When Pb3Ge4 [R-3m] is calculated with GGA-PBEsol, the C33 is 77.96 GPa, the C44 is 18.32 GPa, the VRH Poisson's ratio is 0.297, the longitudinal wave velocity of the polycrystalline aggregate is 3.144 km/s, the v_t (polycrystal) is 1.691 km/s and the Debye temperature from elastic wave velocities is 180.2 K.